First-principles data

LAK on r²SCAN geometries gives an O atom (bonded to 2 Ga and 1 Zn at 1.84 to 2.02 Å) in low-density a-InGaZnO4 (ρ = 5.53 g/cm³) (pristine, quenched model 7) (remark: such values missed their lab check; a learned potential made the glass) a ¹⁷O quadrupolar coupling constant C_Q of 3.76 MHz.